Computed values

[PBEsol] trigonal Sn4TiC5 (space group P3m1) (remark: doubtful): electron effective mass = 0.74 electron masses
[HSE06] In2Al5P5Sb2 (space group R3m), +3% uniaxial strain along [11-20]: lattice constant a = 4.094 Å, lattice constant c = 70.05 Å, density = 3.668 g/cm³, mean distance to the nearest neighbour = 2.462 Å, shortest distance from P to its first shell of neighbours = 2.356 Å, longest distance from P to its first shell of neighbours = 2.565 Å